Computed values

Formula; Case; Theory; Remark; Result
a-Ga-Zn-O (cation ratio Ga:Zn = 1:1); "Zn atom (neighbours O at 1.96, 2.01, 2.02 and 2.03 Å; nearest metal Zn at 2.80 Å; 1.61 Å from the defect) at an O vacancy (charge +2; the missing O was bonded to 2 Ga and 1 Zn; nearest metals Zn at 1.6 Å, Ga at 2.2 Å, Ga at 2.6 Å, Zn at 3.2 Å and Ga at 3.3 Å)"; r²SCAN ΔSCF; "not checked against measurements; a learned potential made the glass; includes a lasting rearrangement of the glass; without the cell's charged background, about 0.2 eV higher per unit of positive charge"; core-level Zn 2p binding-energy shift (relative to its element's mean in the defect-free film) 0.71 eV
4H-SiC(0001) passivated by one OH per top Si atom; reaction O-H* + TiCl4 → O-TiCl3* + HCl (first ligand exchange), 0.98 nm² cell; HSE06-D3(BJ)//r²SCAN+rVV10 with a ωB97M-V cluster correction; "not checked against measurements; on the hexagonally stacked one of this polytype's two terraces"; "adsorption energy before reaction (negative if bound) -0.51 eV; reaction energy (from the separated reactants to the separated products) -0.55 eV; reaction energy (from the separated reactants to the adsorbed products, before desorption) -0.88 eV; desorption energy of the gaseous product 0.33 eV"